First-principles data

When YLiH₂F₂ (R3m) is calculated with PW91, the calculated energy gap is 3.48 eV.